First-principles data

the first transition state in the aqueous oxidation of the Si-Si bond of Si(SiH3)(OH)F-SiH3 (a cluster model of silicon) by H2O2, 3 further explicit waters, etchant at 1 mol/L, multistep oxidation; at this point: Si-O forms and H transfer; B3LYP-D4/C-PCM; distance between the central Si and the leaving Si 2.361 angstrom; abs(ν<sub>imag</sub>) 470 cm^-1; internuclear distance of the nascent Si–O bond 1.993 angstrom; angle of the bond being formed to the leaving-group bond 87 deg